| Crystal | Symmetry | System | Functional | Remark | Result | experiment |
|---|---|---|---|---|---|---|
| Gd4Si2O7Se3 | I4_1/amd, No. 141 | - | DFT-r2SCAN | the magnetic order is undecided | maximum local magnetic moment 6.91 Bohr magnetons; Js 0.00 T; ferromagnetic stabilization energy relative to the lowest competing magnetic order -3 meV per magnetic atom | - |
| NiBa6Na2 | Fm-3m, No. 225 | - | DFT-r2SCAN | - | elongation of the Wulff shape 1; Wulff shape flatness 1; Wulff-shape surface energy Σγ_hkl A_hkl/ΣA_hkl 0.263 J/m²; formation energy E_f of 5 nm NPs 0.115 eV per atom; degree of sphericity of the equilibrium crystal habit 0.92 | - |
| MnVO4 | Imma | (001) surface, on: anion | r²SCAN+U | - | H adsorption energy at an anion site -0.95 eV | - |
| Ca3CuAg | P21/m | (10-1) surface | r²SCAN+rVV10 | - | electron work function 3.1 eV | - |
| ScAl7N8 | Cm | - | DFT-HSE06 | - | calculated density 3.31 g/cm³; energy relative to competing phases 84 meV atom⁻¹ | - |
| Hg2MgSe3 | Imm2, No. 44 | - | DFT-r2SCAN | - | mean atomic volume 28 Å3/atom | - |
| BaSr3Bi2O | I4mm | - | HSE06 with spin-orbit coupling where it matters, at 300 K | - | conduction-band DOS effective mass from HSE06 0.27 m_e | - |
| HgTa2O6 | Pbcn | (110) surface | r²SCAN+rVV10 | perhaps lowered by a distortion | E_surf 0.9 J/m² | - |
| Hf5Hg3 | I4/mcm | (001) surface | DFT-r2SCAN | - | electron work function 3.9 eV | - |
| La6GeSb2 | Amm2, No. 38 | - | r²SCAN+rVV10 | - | elongation of the Wulff shape 1.11; Wulff shape flatness 1.043; percentage area of the main crystallographic form in the equilibrium habit 30 %; Wulff-shape surface energy Σγ_hkl A_hkl/ΣA_hkl 0.94 J/m²; formation energy E_f of 5 nm NPs -0.733 eV per atom; degree of sphericity of the equilibrium crystal habit 0.95 | - |
| CON6 | Pnma, No. 62 | - | r²SCAN+rVV10 | - | net spin moment 0.0 μB per atom | - |
| Sc6Ir5Zn | Immm | - | DFT-r2SCAN | with most of the surface rearranged | elongation of the Wulff shape 1.01; Wulff shape flatness 1.02; percentage area of the main crystallographic form in the equilibrium habit 23 %; Wulff-shape surface energy Σγ_hkl A_hkl/ΣA_hkl 1.817 J/m²; formation energy E_f of 5 nm NPs -0.774 eV per atom; degree of sphericity of the equilibrium crystal habit 0.96 | - |
| CaSnF6 | Fm-3m | - | r²SCAN+rVV10 | - | calculated density 3.05 g/cm³; energy relative to competing phases 15 meV atom⁻¹; cohesive energy 4.71 eV per atom | - |
| HgK6S4 | P6_3mc, No. 186 | - | r²SCAN+rVV10 | - | formation energy from the elements -1.2 eV per atom | - |
| SnHgCu2Te3Se | Cm, No. 8 | - | DFT-r2SCAN | - | net spin moment 0.0 μB per atom | - |
| Zr15HfO32 | P1, No. 1 | (111) surface | DFT-r2SCAN | - | E_surf 1.2 J/m² | - |
| PtS | P4_2/m, No. 84 | (121) surface | RPBE | - | RPBE adsorption energy of H -0.29 eV; OH adsorption energy using the revised PBE functional of Hammer, Hansen and Nørskov 0.56 eV; RPBE adsorption energy difference ΔE_H − ΔE_OH -0.85 eV | - |
| Os2CoB2 | P4/mbm, No. 127 | - | DFT-r2SCAN | - | calculated density 15.71 g/cm³; energy relative to competing phases 193 meV atom⁻¹; cohesive energy 6.65 eV per atom; D(EF) 0.35 per eV per atom | - |
| Sn7CoLa3 | Amm2, No. 38 | - | r²SCAN+rVV10 | - | net spin moment 0.0 μB per atom | - |
| Ga3Fe10LaC | Fmm2, No. 42 | - | DFT-r2SCAN | - | formation energy from the elements -0.1 eV per atom | - |
| Na2Y2P2O12S | Cc, No. 9 | - | DD-RSH-CAM with spin-orbit coupling | - | calculated Eg^dir − Eg (DD-RSH-CAM) 0.00 eV | - |
| Pb4AgRb3 | Pmmn, No. 59 | - | DFT-r2SCAN | - | mean atomic volume 42 Å3/atom | - |
| CuTa | P4/nmm, No. 129 | - | DFT-r2SCAN | - | mean atomic volume 15 Å3/atom | - |
| tephroite (Mn2SiO4) | - | - | DFT-r2SCAN | - | formation energy from the elements -2.4 eV per atom | formation enthalpy -2.5655 eV/atom (olivine, 298.15 K) |